DFT results

a-InGaZnO (In:Ga:Zn = 2:3:1) with one O atom replaced by N, at an O site originally bonded to Ga at 1.84 Å, Ga at 1.85 Å, In at 2.16 Å, Fermi level at the conduction band minimum, against ½N2 and ½O2 by HISS (remark: a learned potential made the glass; not checked against measurements, and a related check on crystals missed; one site in one model) -> energy required to form the defect in charge state +1 7.17 eV, energy required to form the defect in charge state -1 3.51 eV
amorphous indium gallium zinc oxide with an atomic ratio of In:Ga:Zn = 4:2:3, In atom (bonded to 5 O at 2.09 to 2.56 Å), defect-free, quenched sample 2 by r2SCAN (remark: such values missed their lab check, which had only other elements; a learned potential made the glass; the sign means little, as η is near 1) -> ¹¹⁵In NQCC (C_Q) 153 MHz, asymmetry ηQ of the quadrupole coupling tensor 0.98